DFT results

zincblende BN, S–vacancy complex (S_N–V_N), charge +1, spin 1/2, about Cs symmetry, nucleus: B with 3 N at 1.54 to 1.66 Å and 1 B at 2.00 Å, 2.71 Å from the atom with the most spin; DFT-HSE06 (remark: a lower, rearranged state exists); C_Q(¹¹B) 0.79 MHz; quadrupolar asymmetry parameter η_Q 0.36; local spin population from Voronoi analysis 0.103 electrons; PAW-sphere s spin population of the atom 0.014 electrons; integrated p spin density inside the atomic PAW sphere 0.053 electrons